Calculated properties

Formula & Symmetry & Case & Theory & Remark & Result \\
\hline
SiH$_{3}$–Cl bond-breaking step SiH$_{3}$Cl* → SiH$_{3}$* + Cl* on Si-terminated TaSi$_{2}$(10$\bar{1}$2) with 3.9 N(CH$_{3}$)$_{2}$ nm⁻² preadsorbed & - & slab area 1.53 × 10⁻¹⁴ cm² per cell & RPBE//rev-vdW-DF2 & the layer rearranges into a higher form than its reference, and a lower one may exist & transition-state energy referenced to the vapour-phase reactant 2.21 eV \\
Zn$_{2}$SiO$_{4}$ (amorphous) & - & reaction Si-O + CH3OH → Si-OCH3 + H-O of one molecule with one Si-O bond, for cleavage of one typical Si–O bond of length 1.65 Å, Si center bound to 4 O, departing O bound to 1 Si and 2 Zn, angles at O of 90° and 161° to the bond & PBE0-D3(BJ) on r2SCAN+rVV10 geometries & a learned potential made the glass & theoretical supercell bandgap at the Γ point prior to insertion of the molecule 4.84 eV; theoretical Γ–Γ gap of the periodic cell at the reactant-complex geometry 4.98 eV \\
hydroxylated monoclinic HfO2(-111), with 2.3 terminal OH, 2.3 bridging OH and 2.3 H2O per nm² & - & reaction O-H* + AlCl3 → O-AlCl2* + HCl (first ligand exchange), 1.31 nm² cell & r2SCAN+rVV10 & other bonds change too; charges from the smooth valence density & net Bader charge of the reacting H at the TS 0.50 e; net Bader charge of the reacting Al at the TS 2.47 e; net Bader charge of the reacting Cl at the TS -0.59 e \\
α-cristobalite SiO$_{2}$(101) at a hydroxyl coverage of 4.9 nm⁻² (one OH per silanol Si) & - & reaction O-SiH(NMe2)2* + Me2NNH2 → O-SiH(NMe2)(NHNMe2)* + HNMe2 (co-reactant's ligand exchange; following O-H* + SiH(NMe2)3 → O-SiH(NMe2)2* + HNMe2; the grafted Si is bonded to one O of the surface), simulation box cross-sectional area: 1.63 nm2 & r2SCAN+rVV10 & not checked against measurements & energy change on reactant adsorption (adsorbed minus separated) -1.07 eV; reaction energy after byproduct desorption, relative to the separated reactants -0.03 eV; overall reaction energy at the most favourable site found (isolated reactants → isolated products) -0.21 eV; ΔE (separated reactants → adsorbed products, before desorption) -0.75 eV; desorption energy of the gas-phase product 0.72 eV \\
a-In–Ga–Zn–O with cation ratio In:Ga:Zn = 4:1:1 & - & O atom (of a hydroxyl; neighbours Ga at 1.92 Å (which has 5 O), In at 2.08 Å (5 O); H at 0.980 Å; 0.98 Å from the defect) at interstitial H (charge +1; as a hydroxyl; nearest metals Zn at 2.3 Å, Ga at 2.5 Å, In at 2.6 Å, In at 3.4 Å and In at 3.4 Å) & LAK on r2SCAN geometries & such values missed their lab check; a learned potential made the glass; includes a lasting rearrangement of the glass; the sign means little, as η is near 1 & C_Q(¹⁷O) -6.17 MHz; quadrupolar asymmetry parameter η$_{Q}$ 0.75 \\
tetragonal strontium titanium oxide & I4/mcm & point defect Au$_\text{Ti}$, charge -2, spin 1/2, about C1 symmetry, nucleus: O with 1 Ti at 1.75 Å, 1 Au at 2.31 Å and 3 Sr at 2.45 to 3.08 Å, 2.31 Å from the atom with the most spin & PBEsol on HSE06 geometries & this charge is never the stable one; some of the distortion may be the host's own & isotropic ¹⁷O HFCC 3.83 MHz; uniaxial hyperfine constant b of the oxygen-17 nucleus (A∥ = a + 2b) -0.40 MHz; quadrupolar coupling constant χ of oxygen-17 -1.78 MHz; ∫(ρ↑ − ρ↓) dV over the atom's Voronoi cell -0.002 electrons \\
indium gallium zinc oxide & P2/m & nearest-neighbor N$_\text{O}$–N$_\text{O}$ pair, Ga and Zn ordered in rows, charge +1, spin 1/2, on the O site with 2 Ga and 2 Zn at a mean 1.99 Å and the O site with 2 Ga and 2 Zn at a mean 1.99 Å, about C2h symmetry & DD-PBE0 on HSE06 geometries & - & summed spin population Σρ(Ga) 0.01 electrons; summed spin population Σρ(In) 0.00 electrons; summed spin population Σρ(N) 0.83 electrons; summed spin population Σρ(O) 0.07 electrons; summed spin population Σρ(Zn) 0.09 electrons \\
GeH(SiH$_{3}$)$_{2}$-SiH$_{3}$ + CH3C(O)OOH reaction in water (Ge-Si bond oxidation, cluster model of SiGe) & - & 3 extra explicit waters, c(etchant) = 1 mol/L, oxidation in one step & PBE0-D3(BJ)/SMD//B3LYP-D4 & this method missed its lab check & activation Gibbs energy ΔG‡ with respect to separated reactants, Ge–O and Si–O bonds forming, Ge–Si and O–O bonds breaking, 4 H transfers, 25 °C 92.9 kJ/mol \\
zinc(II) oxide & - & nearest-neighbor S$_\text{O}$–Na$_\text{Zn}$ pair, charge +1, atom: S with 1 O at 1.73 Å, 2 Zn at 2.29 Å and 1 Na at 2.68 Å, part of the defect & PBEsol ΔSCF on r2SCAN geometries & such values missed their lab check, which had only other elements & S 2p XPS chemical shift vs. S on the O site (q = 0) 1.84 eV \\
amorphous In-Ga-Zn oxide (In:Ga:Zn = 1:1:4) & - & Zn atom (bonded to 3 O; to 4 O without the defect; 1.90 Å from the defect) at an O vacancy (charge 0; the missing O was bonded to 4 Zn; nearest metals Zn at 1.6 Å, Zn at 1.9 Å, Zn at 1.9 Å, Zn at 3.0 Å and In at 3.6 Å) & LAK on r2SCAN geometries & such values missed their lab check; a learned potential made the glass & C_Q(⁶⁷Zn) -8.0 MHz \\
amorphous indium-zinc oxide (1:2 In:Zn) & - & O atom (bonded to 1 In and 3 Zn; 3.30 Å from the defect) at an O vacancy (charge +2; the missing O was bonded to 2 In and 2 Zn; nearest metals Zn at 1.9 Å, In at 1.9 Å, Zn at 2.0 Å, In at 2.5 Å and Zn at 3.0 Å) & LAK on r2SCAN geometries & such values missed their lab check; a learned potential made the glass & C_Q(¹⁷O) 2.02 MHz \\
amorphous Ga-Zn oxide (Ga:Zn = 1:1) & - & Zn atom (bonded to 4 O; 2.37 Å from the defect) at interstitial H (charge +1; as a hydroxyl; nearest metals Zn at 2.4 Å, Zn at 2.4 Å, Zn at 2.4 Å, Zn at 2.7 Å and Ga at 2.7 Å) & LAK on r2SCAN geometries & such values missed their lab check; a learned potential made the glass & C_Q(⁶⁷Zn) -28.2 MHz \\
Tl-doped 4H-SiC (P6₃mc, 1.3×10²¹ cm⁻³, 2.78% of C sites substituted) & - & charge-neutral periodic doping, hexagonal site bonded to 4 silicon atoms, cell fixed to the undoped r2SCAN lattice, dopant site symmetry 3m, no spin-orbit interaction & HSE06 on r2SCAN geometries & not checked against measurements; another form is close in energy, and other methods may prefer it & theoretical band center of the third-lowest majority-spin impurity band in the gap above the VBM 2.00 eV; theoretical bottom of the third-lowest majority-spin impurity band in the gap (above the valence band edge) 1.91 eV; theoretical top of the third-lowest majority-spin impurity band in the gap (above the valence band edge) 2.23 eV; filling of the third impurity band from the bottom of the gap, majority spin 100 %; share on Tl of the third-lowest majority-spin impurity band in the gap 30 %; share on Tl's neighbors of the third-lowest majority-spin impurity band in the gap 25 % \\
polar orthorhombic (Pca21) Hf0.5Zr0.5O2 with Li on 6.25% of the cation sites and compensating vacancies on 4.69% of the O sites & - & stress-free, one quasi-random Hf15Zr15Li2O61 cell & GGA-PBEsol & not checked against measurements; the polar phase is strongly distorted & lattice parameter a 5.200 Å; lattice parameter b 5.044 Å; c 5.085 Å \\
germanium & - & point defect Sr$_\text{Ge}$, relaxed off-site Sr, interstitial–vacancy-like configuration, defect charge -2, excluding scattering by free electrons and holes & HSE06 (partly with r2SCAN force constants) + T-matrix and Boltzmann transport & the same calculation in r2SCAN missed its lab check on dopants that give free carriers; rough, as it's largely extrapolated to long waves; from a small supercell, whose images affect the defect strongly; rough, as an atom is too loosely held to be harmonic & κ$_{ph}$ (T = 300 K, n$_{def}$ = 1 × 10²¹ cm⁻³) 5.64 W/m-K \\
gallium(III) nitride & - & nearest-neighbor N$_\text{i}$–As$_\text{N}$ pair, M$_{tot}$ = 0 μ_B at q = +3, M$_{tot}$ = 1 μ_B at q = +2 & DD-r2SCAN & it has rearranged away from the named sites; one charge is never the lowest (negative U) & (+3/+2) triple donor level above the valence band 1.70 eV; (+3/+2) triple donor level below the conduction band 1.99 eV \\